At the r²SCAN on r²SCAN+rVV10 geometries level, a C atom (bonded to 3 H and C; one of 3 alike) of intact adsorbed tBuOH on Ir(111)-(2×2)-O (θ = 1/4, fcc sites) (surface coverage 0.98 nm⁻²) shows a ground-state QTAIM charge of C of 0.01 e and a range of initial-state C 1s core-level shifts among like atoms (max − min) of 0.25 eV.
According to HSE, a vanadium-for-Sn substitution in rutile O2Sn [P42/mnm] (charge 0, spin 1/2, about D2h symmetry, nucleus: O with 1 V at 1.97 Å and 2 Sn at 2.08 Å, 1.97 Å from the atom with the most spin, mean of 4 alike) has a smallest-magnitude principal value of the ¹⁷O hyperfine tensor of 0.80 MHz, a ¹⁷O HFC principal value A_ii (second largest in magnitude) of 5.81 MHz, a ¹⁷O A-tensor eigenvalue of largest magnitude of 9.57 MHz and a core spin-polarisation contribution to A_iso(¹⁷O) of -2.21 MHz.
At the optB88-vdW//rev-vdW-DF2 level, the surface reaction Co(PF3)3_ads → Co(PF3)2_ads + PF3_ads over Co(0001) (remark: this method puts whole depositions too far uphill; a bond is so stretched that an adsorbate may be little more than its pieces; a ligand is bound by another atom than usual) shows a reaction energy for separately adsorbed reactants and products of -0.18 eV.
According to r²SCAN+rVV10, atomic N on free-standing single-layer MoSe2 (coverage 0.66 per nm², reacted: SeN (with Se from the surface, on Mo)) (remark: not checked against measurements; other products may be lower) has a ΔE_ads, reactive, from the gas phase (exothermic < 0) of -2.74 eV.
According to PBEsol on HSE06 geometries, a F-for-N substitution neighboring an As-for-N substitution in wurtzite GaN (charge +1, spin 1/2, about C1 symmetry, nucleus: Ga with 4 N at 1.94 to 1.96 Å, 3.15 Å from the atom with the most spin) (remark: this charge is never the stable one) has an e²qQ/h for ⁶⁹Ga of 5.35 MHz and a ∫(ρ↑ − ρ↓) dV over the atom's Voronoi cell of 0.008 electrons.
According to HISS, O vacancy near the amorphous La2O3/amorphous HfO2 interface (0.5 Å into the amorphous La2O3 from interface 1, total charge 0, reaction: the O vacancy + H2 → 2 H on its cations) (remark: one path at one site in one model; the H2 is bound to the site; a doubtful saddle; no saddle lies above both ends; not checked against measurements) has an energy of the transition state relative to the final state of 2.48 eV.
According to r²SCAN, Sc on Mg's site next to a vacancy of O in MgO [Fm-3m] (in its lowest form at each charge) (remark: the pair may not be bound; the supercell may bias an open shell's anisotropy; not checked against measurements) has an algebraically smallest eigenvalue of P_ij, the elastic dipole tensor, in the +2 charge state with E_F at the valence-band edge (positive if the crystal expands) of 8.7 eV, a middle eigenvalue of the elastic dipole tensor, charge state +2, E_F at the valence band maximum (positive for lattice expansion) of 9.3 eV and a most positive principal value of the elastic dipole tensor for charge state +2, Fermi level pinned at the VBM (positive for an expansive defect) of 9.3 eV.
According to TASK on r²SCAN geometries, CdTe:Al (F-43m, N_Al = 4.5×10²⁰ cm⁻³, 3.12% of Cd sites) (periodic impurity array (q = 0), undoped r2SCAN+rVV10 latt. params., w/o SOC) (remark: the same calculation in HSE06 missed its lab check) has an optical band gap widening of the undoped host with the same number of electrons in the rigid-band model of 0.989 eV, an electron optical mass (pristine host, rigid-band model, same carrier concentration) of 0.396 m₀ and a bare plasma frequency ω_p of the pristine host under rigid-band n-type doping to the same carrier density of 1.25 eV.
According to rev-vdW-DF2 on r²SCAN+rVV10 geometries, one H2 molecule in amorphous phase of CaMgSi2O6 (at one cell's bottleneck, in a ring of 4 Ca, 1 Mg, 1 Si and 6 O atoms, centred 1.93 Å from the nearest atom of the undisturbed glass, closest contact H to O 2.01 Å) (remark: not checked against measurements; a learned potential made the glass) has an E_TS − E_gas for permeation (TS: highest point of the easiest path through the glass, gas: free-gas reference state) of 0.83 eV and a migration barrier from the lowest-energy site to the highest saddle point on the most favorable path through the glass of 0.82 eV.
According to RPA@PBEsol//r²SCAN+rVV10, the reaction 1/2 Br2(g) → Br(surface) on bare InP(110) following bromine adsorption, 16.3 × 10¹⁴ cm⁻² Br added (1.47 nm^2 surface supercell) (remark: r2SCAN+rVV10 missed its lab check on metals; a lower structure may exist; a rebuilt layer, which a real surface needn't reach) has a coverage-averaged reaction energy, 0 → this coverage of -1.13 eV.
According to DD-r²SCAN, a Na-for-In substitution in bixbyite In2O3 [Ia-3] (6-fold O-coordinated In site, mean distance 2.18 Å, total magnetic moment 1 μB for q = -1 and 0 μB for q = -2) (remark: one charge is never the lowest (negative U)) has a (−2/−1) double acceptor level above the valence band of 1.71 eV and a (−2/−1) double acceptor level below the conduction band of 1.81 eV.
According to r²SCAN+rVV10, free-standing 2H-WS2 monolayer with Se replacing one S atom and a neighbouring S atom missing from the same plane (remark: not checked against measurements) has a formation energy of the neutral defect relative to solid Se and α-S of 3.54 eV.
At the harmonic transition-state theory on rev-vdW-DF2 level, the reaction AlH3(N(CH3)3)* → AlH2(N(CH3)3)* + H* on Al-terminated Al3Ti(110) precovered with 15.0 F per nm² (cell cross-section 1.4 nm^2) (remark: this method missed its lab check on clean surfaces' barriers; the surface itself rearranges; the layer rearranges into a lower form than its reference; an adsorbed state may be short-lived; it may split as it lands; the layer has a lower arrangement that the search missed; the barrier may be far too high, as the path may not begin at the reactant's lowest pose; counts from the reactant's rearranged layer; the top may be too high, as its layer is in a higher form than the reactant's; may include a further rebuilding of the surface; may be too fast, as any rise to the separated fragments isn't counted) shows a log10 of the forward rate coefficient in s⁻¹ at 200 °C of 1.7, a log10 of the forward rate coefficient in s⁻¹ at 300 °C of 3.4 and a log10 of the forward rate coefficient in s⁻¹ at 400 °C of 4.6.
At the GGA-PBEsol level, diffusion of interstitial Al in cubic O3Sc2 (path: the lowest for long-range travel, charge +3) (remark: a rival form or path lies close; not checked against measurements) shows a lowest eigenvalue of the saddle-point elastic dipole tensor relative to the orientation-averaged ground state (positive for lattice expansion) of -10.4 eV, an intermediate principal component of the activation elastic dipole, saddle point minus orientation-averaged ground state (positive if it expands the crystal) of 0.2 eV and a largest principal value of the saddle-point elastic dipole tensor relative to the orientationally averaged ground-state dipole tensor (positive for lattice expansion) of 3.2 eV.
At the ωB97M-V//ωB97X-D3(BJ) level, the metathesis reaction Ta(CH3)3Cl2 + SiCl(CH3)3 → Ta(CH3)2Cl3 + Si(CH3)4 in the gas phase (remark: not checked against measurements) shows a H(products) − H(reactants) at 298 K of -39.1 kJ mol⁻¹, a reaction Gibbs free energy (T = 100 °C, p = 1 bar) of -34.3 kJ mol⁻¹, a reaction Gibbs free energy (T = 200 °C, p = 1 bar) of -33.4 kJ mol⁻¹, a reaction Gibbs free energy (T = 300 °C, p = 1 bar) of -32.6 kJ mol⁻¹ and a reaction Gibbs free energy (T = 400 °C, p = 1 bar) of -31.9 kJ mol⁻¹.
At the HSE level, a Zn-for-Al substitution neighboring an Y-for-Al substitution in wurtzite AlN [P63mc] (charge +1, spin 1, about C1 symmetry, nucleus: Zn with 4 N at 1.93 to 2.19 Å, part of the defect, 1.96 Å from the atom with the most spin) (remark: the isotropic part lacks core polarization) shows a ⁶⁷Zn A-tensor principal value closest to zero of -43.3 MHz, a principal component of A(⁶⁷Zn) with the second-largest absolute value of -50.1 MHz and a ⁶⁷Zn HFC tensor eigenvalue of greatest magnitude of -51.6 MHz.